Computed values

- Ag3Ga2Al (space group Pmmn): r2SCAN Re εr at 633 nm wavelength -24, dielectric loss factor ε″ at 633 nm wavelength 26
- Pt3Pd2Nb (space group P21/m, No. 11): r2SCAN single-crystal elastic constant C11 366 GPa, single-crystal elastic constant C12 213 GPa, single-crystal elastic constant C13 142 GPa, single-crystal elastic constant C22 335 GPa, single-crystal elastic constant C23 198 GPa, single-crystal elastic constant C33 373 GPa
- Pt3Bi3O11 (space group Pn-3, No. 201): HSE06 theoretical band-gap energy 0.00 eV
- Al3CuRh2Zr2Hf (space group Amm2, No. 38): r2SCAN average Hf Bader charge 1.60 e, average Zr Bader charge 1.57 e, average Rh Bader charge -2.42 e, average Cu Bader charge -2.57 e, average Al Bader charge 0.89 e
- RbFeHfS3 (space group P-1): r2SCAN average QTAIM atomic volume of Rb 26.8 Å³, average QTAIM atomic volume of Fe 12.3 Å³, average QTAIM atomic volume of Hf 12.5 Å³, average QTAIM atomic volume of S 28.5 Å³
- Zn4AuTi (space group P6/mmm, No. 191): r2SCAN orbital-resolved DOS at EF for Ti 3d (eV⁻¹ per Ti atom) 1.62, orbital-resolved DOS at EF for Au 5d (eV⁻¹ per Au atom) 0.11, orbital-resolved DOS at EF for Zn 3d (eV⁻¹ per Zn atom) 0.009
- V5Si2P (space group I4/mcm, No. 140): r2SCAN R(450 nm) 50 %, R(550 nm) 54 %, R(633 nm) 54 %, R(650 nm) 54 %
- In2ZnMg6 (space group P-62m, No. 189): r2SCAN zz component of the Zn electric-field-gradient tensor in its principal axis system 3.83 ×10²¹ V/m², EFG asymmetry parameter η at the Zn site 0.00, Zn NQCC (absolute value) 11.3 MHz, highest Zn NQR frequency 3.39 MHz, zz component of the In electric-field-gradient tensor in its principal axis system 12.7 ×10²¹ V/m², EFG asymmetry parameter η at the In site 0.00